hexagonal BaIn2P2 (barium indium phosphide) (P63/mmc, No. 194) | PET-MAD-S 1.6 (machine-learned potential) | polycrystalline shear modulus in the Voigt-Reuss-Hill approximation: 31.53 GPa | Hill-averaged Young's modulus: 78.61 GPa | elastic stiffness c11: 92.00 GPa | elastic stiffness c12: 29.25 GPa | elastic stiffness c13: 30.62 GPa | elastic stiffness c33: 100.7 GPa
bismuth tellurium chloride (BiTeCl), atomically thin sheet, uniaxial strain εxx = -0.8%, x ∥ shortest lattice vector | PBE+D3 | E_strain: 0.289 meV atom⁻¹ | uniaxial membrane stress (negative in compression): -0.221 N/m